{"formula": "CHCCHC(a) → CHCCH(a) + C(a) on the rhodium (100) surface", "xc": "harmonic transition-state theory on r²SCAN+rVV10//rev-vdW-DF2", "remark": "the same calculation in rev-vdW-DF2 missed its lab check on barriers", "log10 of the forward rate coefficient in s⁻¹ at 200 °C": 5.1, "log10 of the forward rate coefficient in s⁻¹ at 300 °C": 6.6, "log10 of the forward rate coefficient in s⁻¹ at 400 °C": 7.6, "log10 k_b (s⁻¹ per site, unit coverages) at 300 °C": 1.7}
{"formula": "clean monoclinic HfO2(-111) surface", "case": "C atom (bonded to 2 H, O and C; one of 4 alike) of intact adsorbed Si(OEt)4, coverage = 0.76/nm2", "xc": "r²SCAN ΔSCF on r²SCAN+rVV10 geometries", "remark": "its lab check passed, but had no case like this", "C 1s BE (vs. E_vac of the adsorbate-free surface, one-point calibration to experiment) [eV]": 291.84}
{"formula": "S on As's site with added H near the interface of Al2O3 on As-terminated In0.5Ga0.5As(001)", "case": "in the In0.5Ga0.5As, 4.0 Å away from interface 1 with Al2O3, top (001) face, arsenic termination", "xc": "HSE06", "remark": "one site in one model; not checked against measurements", "binding energy (bound if positive) versus interstitial H at a depth of 9.1 Å in In0.5Ga0.5As, Fermi energy at mid-gap of In0.5Ga0.5As [eV]": 0.31, "binding energy (positive if bound) relative to interstitial H 9.1 Å into the In0.5Ga0.5As, Fermi level at the CBM of In0.5Ga0.5As [eV]": 0.83}
{"formula": "a shorted capacitor of polar (Pca21) HfO2 (001) between Mo(110) electrodes", "case": "8 cation planes thick, bcc Mo strained to fit the film, abrupt single-domain model, polarization counted from cubic fluorite, with 1/2 H added for each outermost cation at its top interface, polarized toward the top interface, at the interface that the polarization points toward", "xc": "r²SCAN+rVV10", "remark": "not checked against measurements", "greatest out-of-plane protrusion of the film's O atoms past its interfacial cation layer [angstrom]": 0.82}
{"formula": "the aqueous cleavage of the Si-C bond of SiF3-CH3 (a cluster model of a low-k organosilicate) by water", "case": "1 further explicit water, in pure water, associative path", "xc": "ωB97M-V/SMD//B3LYP-D4", "remark": "this method missed its lab check", "relative Gibbs energy of the intermediate adduct (25 °C, separated reactants taken as zero) [kJ mol⁻¹]": 31.2, "free energy of the second transition state (Si–C bond breaking, 2 hydrogen transfers) with respect to the isolated reactants at 25 °C [kJ mol⁻¹]": 163.8}
{"formula": "interstitial Pt in amorphous Si2N2O", "case": "averaged over the lowest-energy site in each cell", "xc": "HSE06 on r²SCAN geometries", "remark": "not checked against measurements; a learned potential made the glass; the guest binds to a flaw of the glass in some cells; charge or spin leaves the guest in some cells; inside a band", "E(3+/2+) - E_VBM [eV]": -1.11}
{"formula": "ferroelectric Pca2_1 ZrO2(001) film sandwiched between Ti-terminated TiN(111) electrodes under short-circuit conditions", "case": "8 cation planes thick, rock-salt TiN strained to fit the film, abrupt single-domain model, polarization counted from cubic fluorite, with 1/2 O removed for each outermost cation at its top interface, polarized away from the top interface", "xc": "spin-polarized r²SCAN+rVV10 on geometries relaxed without spin", "remark": "not checked against measurements; includes any change in the interface's reconstruction", "O extraction energy from the stoichiometric interface (μ_O from O2 at 0 K, no correction applied) [eV per O removed]": 5.49}
{"formula": "near-interface V_O–H complex for SiO2 on polar-face 4H-SiC", "case": "3.1 Å into the amorphous SiO2 from interface 1, the Si face (0001) of 4H-SiC against SiO2", "xc": "HSE06", "remark": "one site in one model; not checked against measurements", "detachment energy of hydrogen as a free atom, with the charge state staying at +1 [eV]": 4.18, "detachment energy of hydrogen as a free atom, with the charge state staying at 0 [eV]": 1.72, "energy gained on binding a free H atom with the Fermi level at the top of the 4H-SiC valence band [eV]": 3.03, "H binding energy E_b (free-atom reference, positive if bound, E_F at 4H-SiC midgap) [eV]": 2.72}
{"formula": "the aqueous cleavage of the Si-Si bond of SiF3-SiH2PH2 (a cluster model of phosphorus-doped silicon) by F⁻", "case": "3 further explicit waters, etchant at 1 mol/L, associative path", "xc": "ωB97M-V/SMD//B3LYP-D4", "remark": "this method missed its lab check", "ΔE_elec of the first intermediate (adduct) vs. separated reactants [kJ mol⁻¹]": -96.4, "electronic energy of TS2 (Si–O bond formation) relative to separated reactants [kJ mol⁻¹]": -80.8, "electronic energy of the second reaction intermediate (adduct) measured from the reactants at infinite separation [kJ mol⁻¹]": -89.7, "electronic energy of the third transition state relative to the separated reactants (Si-Si breaks and 2 H transfers) [kJ/mol]": -25.8, "electronic energy of the product complex relative to the isolated reactants [kJ mol⁻¹]": -203.9}
{"formula": "wurtzite ZnO", "sg": "P63mc", "case": "Ag on Zn's site next to a vacancy of Zn, in its lowest form at each charge", "xc": "HSEsol", "remark": "not checked against measurements", "lowest eigenvalue of the elastic dipole tensor in charge state 0 (positive for lattice expansion) [eV]": -3.3, "middle principal value of the elastic dipole tensor P_ij at q = 0 (positive = expands the crystal) [eV]": 5.0, "maximum eigenvalue of the elastic dipole tensor P_ij for q = 0 (positive = expansive) [eV]": 6.5}
{"formula": "monoclinic ZrO2", "sg": "P2_1/c", "case": "Pb substitutional on Zr, total magnetic moment 0 μB for q = 0 and 1 μB for q = -1", "xc": "HSE06", "remark": "one charge is never the lowest (negative U)", "E(0/−) - E_VBM [eV]": 3.23, "E_CBM - E(0/−) [eV]": 2.06}
{"formula": "3-atom magnesium cluster supported on hydroxylated α-Al2O3(0001) bearing 15.3 bridging OH per square nanometre", "case": "minimum-energy configuration found, non-reacted with the surface", "xc": "r²SCAN+rVV10", "remark": "this method missed its lab check; may include a change of the surface itself", "energy released per atom when isolated adatoms aggregate into the cluster (positive if exothermic) [eV]": 0.27, "energy to remove one atom from the cluster as an isolated adatom [eV]": 0.87, "formation energy per metal atom (reference: bulk metal) [eV]": 1.02, "E_bind per atom, free-atom reference (positive = stable) [eV]": 0.80}
{"formula": "wurtzite AlN", "case": "Ti substitutional on Al, total magnetic moment 0 μB for q = +1 and 1 μB for q = 0", "xc": "HSE06", "remark": "from an extrapolated curve; such barriers missed their lab check, and real ones can be far lower", "classical electron-capture energy barrier from the crossing of the configuration-coordinate curves, initial charge +1 [eV]": 0.45}
{"formula": "hexagonal TaB2", "sg": "P6/mmm", "case": "Mo substitutional on Ta", "xc": "r2SCAN", "remark": "not checked against measurements; the ideal crystal is unstable in this method", "solution energy of Mo relative to bulk Mo and bulk Ta [eV]": 1.19}
{"formula": "Ge", "sg": "Fd-3m", "case": "ordered alloy with Sn substituting for 1 of 16 Ge atoms, electrically neutral R3m cell of Ge15Sn, tensile test along [111], fully relaxed apart from the imposed strain", "xc": "r2SCAN", "remark": "not checked against measurements; earlier instabilities weren't tested", "theoretical tensile strength, taken at the first true-stress peak [GPa]": 13.4, "engineering strain at the peak of the tensile stress–strain curve [%]": 17.5, "ideal tensile strength change (σ_alloy − σ_host)/σ_host [%]": -7.7}
{"formula": "O-site N near the a-Al2O3/a-InGaZn4O7 interface", "case": "2.2 Å deep in a-InGaZn4O7, measured from interface 1", "xc": "TASK", "remark": "one site in one model; shallow levels aren't counted; includes a wider rearrangement of the stack; a more oxidized form may be more stable", "thermodynamically stable charge state with E_F at the valence band maximum of amorphous InGaZn4O7 [e]": 5, "most stable charge state when E_F lies at the CBM of a-InGaZn4O7 [e]": -1}
{"formula": "SiH4 on CoSi(100) (Co/Si termination) precovered by N,N′-diisopropylacetamidinate at 1.3 per nm²", "case": "1.56 nm² cell, iPr-amd: N,N'-diisopropylacetamidinate", "xc": "rev-vdW-DF2", "remark": "this method missed its lab check on clean surfaces; it may split as it lands", "adsorbate binding energy (negative = attractive) [eV]": -1.14}
{"formula": "a-SiO2 (4.1 OH/nm²)", "case": "band of the Si-Cl stretch of Cl bonded to Si (one mode per cell) at the reacting site after the step O-H* + SiMe3Cl → O-SiMe2Cl* + CH4, in-plane cell area of 1.5 nm²", "xc": "r²SCAN+rVV10", "remark": "such values missed their lab check in r2SCAN+rVV10; one small patch, and a learned potential made the glass; the product may have lower forms; less sure, as it couples to atoms that were held", "harmonic wavenumber [cm⁻¹]": 466, "harmonic wavenumber ν̃ of the deuterated analogue (D instead of H) [cm⁻¹]": 452}
{"formula": "hydroxylated anatase TiO2(001), with 4.7 terminal OH per nm²", "case": "reacted HBr (split into Br (with no bond to the surface) and H (on O)), coverage 0.78 per nm²", "xc": "r²SCAN on r²SCAN+rVV10 geometries", "remark": "the real surface's full reconstruction is left out; other products may be lower", "adsorbate-induced vacuum level shift relative to the adsorbate-free surface [eV]": 1.01}
{"formula": "orthorhombic ZrSi2", "sg": "Cmcm", "case": "Na substitutional on Si, energetically preferred site among the inequivalent ones", "xc": "optB86b-vdW on r²SCAN geometries", "remark": "not checked against measurements", "solution energy of Na relative to bulk Na and bulk Si [eV]": 1.84}
{"formula": "cubic HfC", "sg": "Fm-3m", "case": "vacancy-assisted Ga migration, substitutional on the C site, paired with a C vacancy, chemical potentials limited by the elemental phases or spontaneous vacancy formation, competing compounds neglected", "xc": "PBEsol on r²SCAN geometries", "remark": "the same calculation in r2SCAN missed its lab check; diffusion in real samples may be far faster", "activation energy of diffusion with equilibrium vacancies, Hf-rich [eV]": 3.12, "activation energy of diffusion with equilibrium vacancies, C-rich [eV]": 4.34}
{"formula": "lone Ni atom adsorbed on Au(111) with both in-plane lattice constants expanded by 3%", "xc": "transition-state theory on PBEsol with r²SCAN+rVV10's prefactor", "remark": "not checked against measurements; functionals disagree on its spin; the prefactor is assumed, and may be tenfold off", "k_ex per path, adatom ↔ surface atom (T = 25 °C) [s⁻¹]": 1.4e+08, "k_ex per path, adatom ↔ surface atom (T = 100 °C) [s⁻¹]": 1.1e+09, "k_ex per path, adatom ↔ surface atom (T = 250 °C) [s⁻¹]": 1.1e+10, "k_ex per path, adatom ↔ surface atom (T = 400 °C) [s⁻¹]": 4.2e+10}
{"formula": "a-Al2O3-coated a-InGaZnO4", "case": "O atom (bonded to 3 Ga at 1.88 to 1.98 Å; 2.3 Å from the defect's centre; 4.1 Å into the amorphous InGaZnO4 from the interface) at N on O's site with added H (charge +5; spin moment 1 μB; 3.7 Å into the amorphous InGaZnO4 from the interface) in a stack", "xc": "PBEsol ΔSCF on HSE06 geometries", "remark": "atoms' shifts narrowly missed their lab check; one small model of the interface; the mean of any spin-split line; includes a wider rearrangement of the stack; an unsure alignment; atoms move off their sites", "O 1s BE shift (reference: mean peak position inside the amorphous InGaZnO4, defect absent) [eV]": 1.62}
{"formula": "2H-MoTe2 (P63/mmc) with Nb on 4.17% of the Mo sites (5.4×10²⁰ cm⁻³)", "case": "bulk layered crystal, periodic array of neutral dopants, at the undoped r2SCAN+rVV10 lattice, no spin-orbit coupling", "xc": "HSE06 on r²SCAN+rVV10 geometries", "remark": "this method missed its lab check", "m_opt,c of the pristine host under rigid-band hole doping to the same carrier concentration [m_e]": 2.13, "hole optical effective mass perpendicular to c from the rigid bands of the pristine host at equal carrier density [m_e]": 0.909}
{"formula": "reaction MoCp(CO)2(NO)* → Mo(cyclo[CCHCHCHCH])(CO)2(NO)* + H* on Mo(111)", "xc": "rev-vdW-DF2", "remark": "this method missed its lab check; an adsorbate's ring lies on the surface, and has nearly left its metal; the barrier may be too low, as DFT didn't follow the whole path; it probably has a faster way to split", "activation barrier relative to the adsorbed reactant [eV]": 1.01}
{"formula": "cubic V3Si", "sg": "Pm-3n", "case": "Si lattice sites left vacant at random, 25% of Si sites or 6.2 defects per 100 total sites, initial magnetic moments parallel", "xc": "PBEsol", "remark": "many defects may have changed form on relaxing", "RMS atomic displacement from lattice sites [angstrom]": 0.50, "largest principal strain against the perfect crystal at equal volume, in any cell, uncertain by up to 2 points [%]": 1.6}
{"formula": "C54-type TiSi2(001), clean and reconstructed, after N adsorption at 0.6 nm⁻²", "case": "surface area of 1.57 nm² per cell", "xc": "r²SCAN+rVV10", "remark": "a rebuilt layer, which a real surface needn't reach", "average Bader charge, before surface modification, on surface Si atoms that receive 1 added N [e]": -0.73, "mean net atomic charge (Bader) after modification, surface Si with 1 added N neighbors [e]": 0.46, "mean length of the intact back bonds to Si, Ti before the modification (surface Si bonded to 1 N of the added atoms) [Å]": 2.660, "mean length of the intact back bonds to Si, Ti after the modification (surface Si bonded to 1 N of the added atoms) [Å]": 2.620}
{"formula": "amorphous In-Zn mixed oxide with a molar In-to-Zn ratio of 1:1", "case": "O atom (bonded to 1 In and 2 Zn; 3.68 Å from the defect) at interstitial H (charge +1; as a hydroxyl; nearest metals Zn at 2.5 Å, Zn at 2.6 Å, Zn at 2.6 Å, In at 2.6 Å and In at 2.8 Å)", "xc": "r2SCAN", "remark": "not checked against measurements; a learned potential made the glass; without the cell's charged background, about 0.2 eV higher per unit of positive charge; with the core hole its sign may differ", "O 1s binding energy shift in the initial-state approximation, relative to the O mean in the pristine film [eV]": -0.05, "change in the atom's initial-state O 1s binding energy on introducing the defect [eV]": -0.02}
{"formula": "4H-SiC", "case": "F–Be complex (F_i–Be_Si), 4H, q = -1, Si site (4 × C at 1.89–1.90 Å)", "xc": "r2SCAN", "remark": "such values missed their lab check", "ΔE_B(Si 2p) relative to the perfect crystal (initial state, mean of 2 atoms 3.1 Å from the defect centre) [eV]": -0.33, "initial-state Si 2p BE shift vs. pristine bulk (one atom, 3.2 Å from defect center) [eV]": -0.79, "initial-state Si 2p BE shift vs. pristine bulk (one atom, 3.3 Å from defect center) [eV]": -0.67, "initial-state C 1s BE shift vs. pristine bulk (one atom, 3.3 Å from defect center) [eV]": -0.20, "initial-state Si 2p BE shift vs. pristine bulk (one atom, 3.4 Å from defect center) [eV]": -0.59}
{"formula": "amorphous Ga-Zn mixed oxide with a molar Ga-to-Zn ratio of 1:1", "case": "Zn atom (bonded to 4 O; 2.46 Å from the defect) at interstitial H (charge +1; as a hydroxyl; nearest metals Ga at 2.4 Å, Ga at 2.4 Å, Zn at 2.5 Å, Zn at 2.6 Å and Zn at 2.9 Å)", "xc": "r2SCAN", "remark": "not checked against measurements; a learned potential made the glass; without the cell's charged background, about 0.2 eV higher per unit of positive charge; with the core hole its sign may differ", "Zn 1s binding energy shift in the initial-state approximation, relative to the Zn mean in the pristine film [eV]": 0.42, "change in the atom's initial-state Zn 1s binding energy on introducing the defect [eV]": 0.30}
{"formula": "GaP(110) clean surface", "case": "neutral Al atom on Ga's site, A = 1.25 nm² per surface cell", "xc": "r²SCAN+rVV10", "remark": "this method missed its lab check", "segregation energy, 6th atomic layer → first (top) atomic layer (negative = favourable) [eV]": 0.19, "segregation energy from the 6th to the 2nd atomic layer, negative if favorable [eV]": -0.04, "ΔE_seg(L6→L3), negative for favourable segregation [eV]": 0.01, "segregation energy from layer 6 to layer 4, negative if favorable [eV]": 0.00}
{"formula": "the reaction Ru(Cp)* → Ru* + (Cp)* on Al/Ru-terminated RuAl(110)", "xc": "r²SCAN+rVV10//rev-vdW-DF2", "remark": "this method puts whole depositions too far uphill; the slab's lower magnetic state isn't used", "reaction energy E_rxn, non-interacting separate adsorbates [eV]": 0.87}